DFT results

- La3B4 in Immm: PBEsol near-Fermi-level density of states (DOS, window half-width ≈ 0.4 eV) 0.698 states/eV per atom
- Ni12Ca2P7 in P-6: r²SCAN+SOC (remark: doubtful: the average over energy may be far from the value at the Fermi level itself, and can even change the other way) near-Fermi-level density of states (DOS, window half-width ≈ 0.4 eV) 0.532 states/eV per atom
- TaSnS3Se in P3m1, Pb substituting for Sn, 1 in 4: rVV10 near-Fermi-level density of states (DOS, window half-width ≈ 0.4 eV) 0.347 states/eV per atom
- Co4InAl3 in Pmmm: r²SCAN near-Fermi-level density of states (DOS, window half-width ≈ 0.4 eV) 0.537 states/eV per atom
- Sc4SiS3 in I4/mmm, phosphorus dopant on a sulfur site (PS) (site 1 of 2), substitution level 1/12: HSE06 near-Fermi-level density of states (DOS, window half-width ≈ 0.4 eV) 0.276 states/eV per atom
- V3HfC4 in R-3m: HSE06 near-Fermi-level density of states (DOS, window half-width ≈ 0.4 eV) 0.351 states/eV per atom
- BiAlS2 in C2/m, lead dopant on an aluminum site (PbAl), substitution level 1/8: LDA (remark: doubtful) near-Fermi-level density of states (DOS, window half-width ≈ 0.4 eV) 0.143 states/eV per atom
- Pd3MgCa2Sb4 in P-4m2, neutral calcium self-interstitial (Ca_i), 30-atom supercell: r²SCAN near-Fermi-level density of states (DOS, window half-width ≈ 0.4 eV) 0.305 states/eV per atom
- Nb3Te4 in P6_3/m: MS-B86bl near-Fermi-level density of states (DOS, window half-width ≈ 0.4 eV) 0.438 states/eV per atom
- ZnRh2Ge in Fm-3m, neutral germanium antisite on the zinc site (GeZn), 32-atom supercell: HSE06 near-Fermi-level density of states (DOS, window half-width ≈ 0.4 eV) 0.404 states/eV per atom
- AlIn4As3Sb2 in R3m, selenium dopant on an antimony site (SeSb) (next to 4 In), substitution level 1/8: HSE06 near-Fermi-level density of states (DOS, window half-width ≈ 0.4 eV) 0.109 states/eV per atom
- Pt2S2SeTe in P2/m, neutral Pt-on-Te antisite, 24-atom cell: HSE03 near-Fermi-level density of states (DOS, window half-width ≈ 0.4 eV) 0.073 states/eV per atom
- hafnium tritelluride in P2_1/m, vanadium dopant on a hafnium site, substitution level 1/8: r²SCAN near-Fermi-level density of states (DOS, window half-width ≈ 0.4 eV) 0.287 states/eV per atom, spin polarization ratio near the Fermi energy 3.60 %, largest atomic spin magnetic moment 1.807 μ_B
- Mn3LaGe2 in P6_3/mmc, copper dopant on a manganese site (CuMn) (7-fold site), 16.7% Cu doping: r²SCAN (remark: doubtful: the cells may be in different spin or electronic states, so their differences needn't come from the stated change) near-Fermi-level density of states (DOS, window half-width ≈ 0.4 eV) 0.746 states/eV per atom, spin polarization ratio near the Fermi energy -28.77 %, net spin magnetic moment per cell 16.54 μ_B
- Pd2PtMn in P4/mmm: PBEsol near-Fermi-level density of states (DOS, window half-width ≈ 0.4 eV) 1.003 states/eV per atom, spin polarization ratio near the Fermi energy 24.56 %, largest atomic spin magnetic moment 3.788 μ_B
- Al6CuCo in Pmmm: HSE06 near-Fermi-level density of states (DOS, window half-width ≈ 0.4 eV) 0.357 states/eV per atom